Simulation summary

## HfTiN2 (space group P4/mmm)
r²SCAN results
volume: 10.6 Å³/atom

## AuCl6Li5 (space group C2/m)
PBE results
electron effective mass: 0.96 m_e

## InGaSSe (space group P-6m2), -3% uniaxial strain along [0001], other dimensions held
PBE+D3(BJ) results
energy relative to the unstrained cell: 3.443 meV/atom
uniaxial stress, positive in tension: -1.474 GPa

## HfO6Pb2Ti (space group P4mm), at 10 GPa
revPBE results
calculated band gap: 1.73 eV